When As2 Ga1 In1 (Pna2₁) is calculated with r2SCAN+rVV10, the compression modulus is 67 GPa.
When RbScO2 (R-3m) is calculated with r2SCAN meta-GGA, the compression modulus is 106 GPa.
When Ca3 Mn1 O6 Zn1 (R3̄c) is calculated with r2SCAN meta-GGA, the compression modulus is 137 GPa.
We ran r2SCAN meta-GGA on N6 O4 Si9 (P2₁) and found that its compression modulus is 126 GPa.
We ran r2SCAN meta-GGA on In1 Sc2 Se1 (P6₃/mmc) and found that its compression modulus is 74 GPa.
When Ca5 O13 V3 (P6̄) is calculated with r2SCAN meta-GGA, the compression modulus is 69 GPa.
When BaTa10S4 (P4/mmm) is calculated with r2SCAN meta-GGA, the compression modulus is 114 GPa.
When C1 Mn6 Sn2 (Fm3̄m) is calculated with r2SCAN meta-GGA, the compression modulus is 88 GPa.
We ran r2SCAN+rVV10 on Al1 Cs1 In2 K2 Se6 (I4cm) and found that its compression modulus is 26 GPa.
When SrCaB10C4N4H6 (Cm) is calculated with r2SCAN meta-GGA, the compression modulus is 108 GPa.
We ran r2SCAN+rVV10 on Br1 Hg2 I7 Mo3 (P1̄) and found that its compression modulus is 13 GPa.
When DySF (P4/nmm) is calculated with r2SCAN+rVV10, the compression modulus is 123 GPa.
We ran r2SCAN+U on Ga1 O9 Sr2 V2 (P2₁/m) and found that its compression modulus is 66 GPa.
We ran r2SCAN meta-GGA on Na1 O12 Ti6 (C2/m) and found that its compression modulus is 155 GPa.
We ran r2SCAN meta-GGA on Hf1 Li1 S8 W3 (P6₃/mmc) and found that its compression modulus is 50 GPa.
When NaAcTe2 (R-3m) is calculated with r2SCAN+rVV10, the compression modulus is 29 GPa.
We ran r2SCAN meta-GGA on Ag3 Au1 O16 Sc4 Zn8 (P3̄m1) and found that its compression modulus is 145 GPa.
We ran r2SCAN meta-GGA on magnesium germanium nitride (I4̄2d) and found that its compression modulus is 164 GPa.
We ran r2SCAN+rVV10 on Ca2 Ge1 Sr2 Te2 (Fdd2) and found that its compression modulus is 36 GPa.
When Ir2 Nb3 Pt6 W1 (Pmm2) is calculated with r2SCAN meta-GGA, the compression modulus is 285 GPa.
We ran r2SCAN meta-GGA on In10 Nb3 Ta1 (Amm2) and found that its compression modulus is 101 GPa.
When O33 V1 W11 (P1) is calculated with r2SCAN+U, the compression modulus is 153 GPa.
When Co2 O4 Pd1 (P3̄m1) is calculated with r2SCAN meta-GGA, the compression modulus is 91 GPa.
We ran r2SCAN meta-GGA on Ca4 O12 Sn3 Ti1 (R3c) and found that its compression modulus is 160 GPa.
When Cs2TeI6 (Fm-3m) is calculated with r2SCAN meta-GGA, the compression modulus is 10 GPa.
We ran r2SCAN+rVV10 on B6 Mo1 O12 (R3̄) and found that its compression modulus is 55 GPa.
When H1 Li1 Nb2 O4 (R3̄m) is calculated with r2SCAN meta-GGA, the compression modulus is 186 GPa.
When Ca4 Cd1 O5 (I4/m) is calculated with r2SCAN meta-GGA, the compression modulus is 122 GPa.
We ran r2SCAN+rVV10 on Bi1 Pb3 Te4 (Pm3̄m) and found that its compression modulus is 46 GPa.
We ran r2SCAN meta-GGA on C3 Hf1 Ti2 (P3̄m1) and found that its compression modulus is 253 GPa.
We ran r2SCAN+D4 on B1 N1 Ta1 (P3̄m1) and found that its compression modulus is 108 GPa.
We ran r2SCAN meta-GGA on Lu7TiPt16Cu8 (P4/mmm) and found that its compression modulus is 176 GPa.